With rev-vdW-DF2, we obtain for SiHF3 surface species on a TaSi2(10-12) slab with silicon termination (remark: some starts fell apart, so it may be short-lived) a longest intra-adsorbate F-Si bond length of 1.59 Å and a d(Si–H) in the adsorbate of 1.47 Å.